First-principles data

Calculations on initially bare α-quartz SiO2(0001), closed by siloxane bridges, after replacing 1.4 O per nm² by S (A = 1.44 nm² per surface cell) with rev-vdW-DF2//r2SCAN+rVV10 yield a ΔE_vac vs. the unmodified surface (referenced to the potential deep in the slab) of -0.05 eV.
Calculations on β-Si3N4(0001) with 6.0 OH and 6.0 NH per nm², after adsorbing 0.7 HCl per nm² (1.50 nm² cell) with r2SCAN+rVV10 (remark: the starting surface has a lower form) yield a ΔE_vac vs. the unmodified surface (referenced to the potential deep in the slab) of 0.43 eV.
Calculations on 4H-SiC(000-1), with one H on each top C atom, after replacing 9.2 H per nm² by F (0.98 nm² cell) with r2SCAN+rVV10 (remark: a rebuilt layer, which a real surface needn't reach; on the hexagonally stacked one of this polytype's two terraces; this coverage is unstable against its neighbours, or a lower structure was missed; this method missed its lab check on level shifts) yield a ΔE_vac vs. the unmodified surface (referenced to the potential deep in the slab) of 3.72 eV.
With RPBE//r2SCAN+rVV10, we obtain for initially clean Ge(100)-p(2×2) with buckled dimers after adsorption of 1.6 I atoms per nm² (A = 1.28 nm² per surface cell) (remark: r2SCAN+rVV10 missed its lab check on level shifts) a ΔE_vac vs. the unmodified surface (referenced to the potential deep in the slab) of 0.39 eV.
Calculations on Cl-for-OH exchanged GaN(10-10) at 2.0 per nm², with one OH on each top Ga and one H on each top N before the exchange (A = 0.99 nm² per surface cell) with HSE06//r2SCAN+rVV10 yield a ΔE_vac vs. the unmodified surface (referenced to the potential deep in the slab) of 0.52 eV.
Calculations on reconstructed SrO-terminated tetragonal SrTiO3(001) after hydroxylation, with bridging OH on two Sr and lattice OH, carrying 1.7 adsorbed HF per nm² (A = 1.21 nm² per surface cell) with HSE06//r2SCAN+rVV10 yield a ΔE_vac vs. the unmodified surface (referenced to the potential deep in the slab) of 0.75 eV.